DFT (PBEsol) predicts that Pb4 S4 Se1 Sn1 (space group No. 166) (-1% biaxial strain in the (0001) plane) has a lowest zone-center optical phonon frequency (negative if imaginary) of 33.90 cm^-1.

PET-OMat-S (machine-learned potential) gives CuS (copper(II) sulfide) (space group No. 186) (+2.4% biaxial strain in the (0001) plane) a lowest zone-center optical phonon frequency (negative if imaginary) of 19.10 cm^-1.

MACE-MPA-0 (machine-learned potential) predicts that the yttrium zirconium boride YZr2B6 (space group No. 191) has a lowest zone-center optical phonon frequency (negative if imaginary) of 209.2 cm^-1.

DFT (PBEsol) predicts that the rubidium potassium oxide RbKO (space group No. 166) has a lowest zone-center optical phonon frequency (negative if imaginary) of 81.37 cm^-1, an isotropic average of the lattice thermal conductivity tensor at room temperature of 1.740 W/(m·K), a 300 K lattice thermal conductivity (LTC) transverse to the c axis of 1.773 W/(m·K), a lattice thermal conductivity κL along c at room temperature of 1.674 W/(m·K), an average κL at room temperature (isotopically pure) of 1.743 W/(m·K) and an average ε∞ of 3.401.